Computed values

MACE-MPA-0 (machine-learned potential) predicts that lanthanum scandium oxide (La₄Sc₂O) (space group I4/mmm, No. 139) has an energy of formation of -0.62 eV per atom.
SevenNet-l3i5 (machine-learned potential) predicts that Sr₄HgPb₂ intermetallic (space group R3̄m, No. 166) has an energy of formation of -0.58 eV per atom.
SOGGA predicts that Pb₄STe₃ (space group R3̄m, No. 166) (R3m order with 12% unlike pairs) (remark: doubtful: it includes the strain energy of another functional's geometry) has an energy of formation of -0.36 eV per atom.
SevenNet-l3i5 (machine-learned potential) gives Ba₂AgAuTe₂F₂ (space group P4̄m2, No. 115) an energy of formation of -1.97 eV per atom.
DFT-HSE06 gives radium cadmium phosphide (RaCd₂P₂) (space group P3̄m1, No. 164) (remark: doubtful: it includes the strain energy of another functional's geometry) an energy of formation of -0.62 eV per atom.
optB88-vdW gives rock-salt YC an energy of formation of -0.21 eV per atom.
DFT-PBEsol gives Cr₅Al intermetallic (space group C2/m, No. 12) an energy of formation of -0.03 eV per atom.
DFT-r2SCAN gives Co2FeAl4 (space group I4mm) an energy of formation of -0.24 eV per atom.
In experiments on PCl5 (P4/n), the formation enthalpy is -443.5 kJ/mol (298 K). optB88-vdW gives PCl5 (space group P21/c) (remark: doubtful: it includes the strain energy of another functional's geometry) an energy of formation of -0.72 eV per atom.
DFT-r2SCAN predicts that Y3Fe2Co6Ni (space group R-3m) has an energy of formation of -0.15 eV per atom.
DFT-HSE06 gives zirconium lead selenide (Zr₅PbSe₈) (space group C2/m, No. 12) (remark: doubtful: it includes the strain energy of another functional's geometry) an energy of formation of -1.25 eV per atom.
AM05 predicts that AgSO₄ (space group I4̄, No. 82) has an energy of formation of -0.82 eV per atom.
rev-vdW-DF2 predicts that TaPtS₂Te₂ (space group P2/m, No. 10) has an energy of formation of -0.48 eV per atom.
DFT-r2SCAN gives Ge₃STe₂ (space group Cm, No. 8) an energy of formation of -0.07 eV per atom.
SevenNet-0+D3(BJ) (machine-learned potential) gives InHO (space group P1̄, No. 2) an energy of formation of -0.78 eV per atom.
MACE-MPA-0+D3(BJ) (machine-learned potential) gives AlScGe₂O₇ (space group C2, No. 5) an energy of formation of -2.60 eV per atom.
DFT-r2SCAN gives PbGe₂SeTe₂ (space group Immm, No. 71) an energy of formation of -0.18 eV per atom.
PET-MAD-S 1.6 (machine-learned potential) gives ZrCdMg2 (space group P4/mmm) an energy of formation of -0.07 eV per atom.
RPA@r2SCAN predicts that NbRu₂Mg intermetallic (space group Fm3̄m, No. 225) (remark: doubtful: it includes the strain energy of another functional's geometry) has an energy of formation of -0.25 eV per atom.
DFT (LDA) predicts that Sc₂Ti₂WAl₃ intermetallic (space group I4̄m2, No. 119) (remark: doubtful: it includes the strain energy of another functional's geometry) has an energy of formation of -0.31 eV per atom.
DFT-r2SCAN predicts that UPdSn intermetallic (space group P6/mmm, No. 191) has an energy of formation of -0.28 eV per atom.
rMS-RPBEl predicts that Rh₂Sn₃Pb intermetallic (space group Fmm2, No. 42) has an energy of formation of -0.35 eV per atom.
RPA@r2SCAN predicts that CO₂ (space group P4₂/mnm, No. 136) has an energy of formation of -1.38 eV per atom.
r2SCAN+D3(BJ) predicts that potassium cadmium titanium oxide (K₂CdTiO₄) (space group I4̄, No. 82) has an energy of formation of -2.29 eV per atom.